rhombohedral Na3PdIn3O8 in R-3m; DFT-r2SCAN; me* 1.00 m₀
monoclinic Pt5In in C2/m; DFT-r2SCAN; interband part of Im ε(ω) at a photon energy of 0.5 eV 110; interband part of Im ε(ω) at a photon energy of 0.75 eV 64; interband part of Im ε(ω) at a photon energy of 1 eV 52; interband part of Im ε(ω) at a photon energy of 1.25 eV 41; interband part of Im ε(ω) at a photon energy of 1.5 eV 30; interband part of Im ε(ω) at a photon energy of 2 eV 19
rhombohedral Pb2HgI4 in R-3m; DFT-HSE06; computed minimum direct band gap 2.48 eV; computed electronic band gap Eg with SOC included 1.70 eV; computed direct gap Eg,dir with spin-orbit coupling included 1.70 eV
orthorhombic LaPdAu2 in Pmmn; DFT-r2SCAN; interband part of Im ε(ω) at a photon energy of 0.5 eV 25; interband part of Im ε(ω) at a photon energy of 0.75 eV 28; interband part of Im ε(ω) at a photon energy of 1 eV 32; interband part of Im ε(ω) at a photon energy of 1.25 eV 27; interband part of Im ε(ω) at a photon energy of 1.5 eV 22; interband part of Im ε(ω) at a photon energy of 2 eV 12